Computed values

o-HfO2 (Pca2₁, polar) (clamped to the polar phase's (011) plane at -1% biaxial strain, in its own lowest orientation) was studied in r2SCAN+rVV10 (remark: not checked against measurements), where its energy relative to the polar Pca21 film equals 0.0 meV per formula unit.